First-principles data

- initially clean GaAs(110) with 4.4 adsorbed HBr molecules per nm², removal of one surface atom as GaBr3(g), 1.35 nm² surface cell: HSE06//r2SCAN+rVV10 (remark: not checked against measurements; an upper bound) removal energy (at the easiest site found, with any ligands taken from the surface) 2.97 eV
- initially bare Au(100), after adsorbing 0.7 F per nm², removal of one surface atom as AuF(g), 1.34 nm² cell: rev-vdW-DF2//r2SCAN+rVV10 (remark: not checked against measurements; an upper bound) removal energy (at the easiest site found, with any ligands taken from the surface) 3.60 eV